Calculated properties

Task: estimate the r2SCAN result for Pt4Ge2Bi3 [C2/m].
Answer: Pt 5d partial density of states at the Fermi level per eV per Pt atom 0.20, Ge 4s partial density of states at the Fermi level per eV per Ge atom 0.058, Ge 4p partial density of states at the Fermi level per eV per Ge atom 0.31, Bi 6s partial density of states at the Fermi level per eV per Bi atom 0.034 and Bi 6p partial density of states at the Fermi level per eV per Bi atom 0.37

Task: estimate the r2SCAN result for TbRuAsO [P4/nmm].
Answer: Tb 5d partial density of states at the Fermi level per eV per Tb atom 0.058, Ru 4d partial density of states at the Fermi level per eV per Ru atom 0.71, As 4s partial density of states at the Fermi level per eV per As atom 0.001, As 4p partial density of states at the Fermi level per eV per As atom 0.11 and O 2p partial density of states at the Fermi level per eV per O atom 0.013

Q: What does r2SCAN give for ThCr2Si2-type BaRu2As2 [I4/mmm]?
A: The Ba 5d partial density of states at the Fermi level per eV per Ba atom is 0.14, the Ru 4d partial density of states at the Fermi level per eV per Ru atom is 0.51, the As 4s partial density of states at the Fermi level per eV per As atom is 0.024 and the As 4p partial density of states at the Fermi level per eV per As atom is 0.19.

Task: estimate the r2SCAN result for HfZrTiPd4As4 [Pm].
Answer: Hf 5d partial density of states at the Fermi level per eV per Hf atom 0.15, Zr 4d partial density of states at the Fermi level per eV per Zr atom 0.12, Ti 3d partial density of states at the Fermi level per eV per Ti atom 0.35, Pd 4d partial density of states at the Fermi level per eV per Pd atom 0.056, As 4s partial density of states at the Fermi level per eV per As atom 0.003 and As 4p partial density of states at the Fermi level per eV per As atom 0.059